{"compound": "Hf2ZrCN2", "space_group": "C2/m", "system": "Immm order", "method": "PBE", "density [g/cm³]": 11.14, "mean distance to the nearest neighbour [Å]": 2.288}
{"compound": "layered perovskite SRO214", "system": "(001) in-plane biaxial strain of -0.75%", "method": "MACE-MPA-0 (machine-learned potential)", "energy relative to the unstrained cell [meV/atom]": 0.956, "mean in-plane stress, positive in tension [GPa]": -1.487}
{"compound": "Ge2 S6 Sb2 Sn1", "space_group": "R3m, #160", "method": "r2SCAN+rVV10", "volume [Å³ per atom]": 23}
{"compound": "Co2 Cu1", "space_group": "I4/mmm, #139", "method": "r2SCAN+rVV10", "remark": "doubtful: it includes the strain energy of another functional's geometry", "formation energy [eV per atom]": 0.1}
{"compound": "silver tantalate (AgTaO3)", "space_group": "Cmcm, #63", "method": "PW91", "calculated band gap [eV]": 1.7}
{"compound": "Al10 Ti1 W1", "space_group": "P312, #149", "method": "PBE", "volume [Å³ per atom]": 16}
{"compound": "Bi2 Cd1 Si1", "space_group": "P3m1, #156", "method": "LDA", "remark": "without LO-TO splitting", "highest zone-center phonon frequency [cm⁻¹]": 309}
{"compound": "Ti2SnO6", "space_group": "C222", "method": "SevenNet-l3i5 (machine-learned potential)", "remark": "without LO-TO splitting", "highest zone-center phonon frequency [cm⁻¹]": 944}
{"compound": "Ba1 Hf1 N2", "space_group": "R3m, #160", "system": "(0001) in-plane biaxial strain of +1.2%", "method": "PET-MAD-S 1.6+D3(BJ) (machine-learned potential)", "energy relative to the unstrained cell [meV/atom]": 3.325, "mean in-plane stress, positive in tension [GPa]": 2.263}
{"compound": "N6 Nb2 Ti3 Zr1", "space_group": "P4/mmm, #123", "system": "+1.5% strain applied along the [100] axis", "method": "PET-MAD-S 1.6 (machine-learned potential)", "volume [Å³ per atom]": 11}
{"compound": "CdCl2-type nickel dichloride", "system": "(0001) in-plane biaxial strain of -1.5%", "method": "B3LYP", "calculated band gap [eV]": 3.8, "experiment": "unstrained NiCl2 (R-3m): band gap = 4.7 eV"}
{"compound": "ordered TiSi0.625Ge0.375", "space_group": "C2/m, #12", "method": "r²SCAN", "remark": "doubtful: it includes the strain energy of another functional's geometry", "formation energy [eV per atom]": -0.5}
{"compound": "ordered In0.5Ga0.5S", "system": "ultrathin sheet", "method": "PBE+D3(BJ)", "remark": "without LO-TO splitting", "highest zone-center phonon frequency [cm⁻¹]": 330}
{"compound": "ordered Mg0.5Hg0.5O", "space_group": "P3m1, #156", "method": "MACE-MPA-0 (machine-learned potential)", "formation energy [eV per atom]": -1.5}
{"compound": "Nb1 S2 Se2 W1", "system": "ultrathin sheet, +0.75% equibiaxial in-plane strain", "method": "PBE", "work function [eV]": 5.6}
{"compound": "Al2PAs", "space_group": "R3m", "method": "PBE", "volume [Å³ per atom]": 22}